According to r2SCAN+U, NiAlCrO₄ (P2₁) has a formation enthalpy of -2.39 eV per atom.
At the r2SCAN level, RbCuZrSe₃ (Cmcm) shows a formation enthalpy of -1.33 eV per atom.
According to PBE, CeTc₄P₂ (Cmmm) has a formation enthalpy of -0.73 eV per atom.
At the r2SCAN level, Ra₂MgTeO₆ (P6₃mc) shows a formation enthalpy of -2.42 eV per atom.
At the r2SCAN level, LiOs2Ir2 (P63/mmc) shows a formation enthalpy of -0.06 eV per atom.
According to r2SCAN, RbFeTi₃O₈ (Amm2) has a formation enthalpy of -2.87 eV per atom.
At the r2SCAN level, LaFeTh₂N₅ (I4/mcm) shows a formation enthalpy of -1.33 eV per atom.
According to r2SCAN, Sc₂RuIr (Fm3̄m) has a formation enthalpy of -0.90 eV per atom.
According to r2SCAN+D4, Y₂Cu₂SeS₃ (P1̄) has a formation enthalpy of -1.58 eV per atom.
According to r2SCAN, Y₂ZnSb₄ (I4̄m2) has a formation enthalpy of -0.76 eV per atom.
At the r2SCAN level, PuCrH₈ (P4/nnc) shows a formation enthalpy of -0.10 eV per atom.
According to PBE, Ti₂NiAs₂ (P6₃/mmc) has a formation enthalpy of -0.77 eV per atom.
At the PBE level, lacunar spinel GaV₄Se₈ (R3m) shows a formation enthalpy of -0.73 eV per atom.
According to r2SCAN+U, Mn₂V₃O₈ (C2/m) has a formation enthalpy of -2.35 eV per atom.
At the r2SCAN level, Cs2Hg2O3 (Imm2) shows a formation enthalpy of -0.88 eV per atom.
According to r2SCAN+rVV10, Ca₂Be(BO₃)₂ (C2) has a formation enthalpy of -3.02 eV per atom.
According to HSE06, Ca2BeWO6 (I4/m) has a formation enthalpy of -2.61 eV per atom.
According to PBE, KSmTe₂ (Fd3̄m) (spin-unpolarized) has a formation enthalpy of -1.40 eV per atom.
At the PBE level, yttrium oxide hydroxide (YO(OH)) (P2₁3) shows a formation enthalpy of -2.59 eV per atom.
At the vdW-DF3-opt2 level, Sr₂PbCdCl₈ (R3̄m) shows a formation enthalpy of -1.94 eV per atom.
According to PBE, LiBeN (P21/c) has a formation enthalpy of -0.87 eV per atom.
According to r2SCAN+rVV10, K3ErV2O8 (P-3m1) has a formation enthalpy of -2.85 eV per atom.
At the r2SCAN level, K3MoF6 (Fm-3m) shows a formation enthalpy of -2.87 eV per atom.
According to r2SCAN, Li₂AgF₄ (I4/mmm) has a formation enthalpy of -2.27 eV per atom.
According to PBE+U, Cs3Co3FeO8 (P-4) has a formation enthalpy of -1.42 eV per atom.
According to r2SCAN+rVV10, lanthanum diiodide (LaI₂) (R3̄m) has a formation enthalpy of -1.58 eV per atom.
At the PBE0 level, PbLuAgF₆ (P6̄2c) shows a formation enthalpy of -2.93 eV per atom.
At the r2SCAN level, zinc(II) chloride (ZnCl₂) (I4₁/amd) shows a formation enthalpy of -1.29 eV per atom. As measured, ZnCl2 (phase not stated) has a formation enthalpy of -415.89 kJ/mol (298 K).
According to r2SCAN, strontium mononitride (SrN) (Cmce) has a formation enthalpy of -0.53 eV per atom.
At the PBE level, PrRu4Si2 (Cmmm) (no spin) shows a formation enthalpy of -0.53 eV per atom.
According to r2SCAN, β-sodium vanadium trioxide has a formation enthalpy of -2.48 eV per atom. In the lab, NaVO3 (C2/c) shows a formation enthalpy of -1151 kJ/mol (298 K).
At the r2SCAN level, Mn₂BeB₂ (Immm) shows a formation enthalpy of -0.39 eV per atom.